crystal & case & theory & remark & segregation energy from a substitutional site in bulk Mo (negative if bound) (most stable site) [eV] \\
\hline
lanthanum at the Σ9 (221)[1$\bar{1}$0] symmetric tilt grain boundary in bcc molybdenum & one solute atom per 0.89 nm² & RPBE & the same calculation in r2SCAN missed its lab check & -3.19 \\
Ga at the coincidence interface of Mo(001) with TiN(001) & one solute atom per 0.79 nm², matched at 8:9 surface cells, rotated by 45°, TiN strained by -0.7% and -0.7% & r²SCAN & not checked against measurements; an idealized interface, with no sites tried inside the TiN & -1.64 \\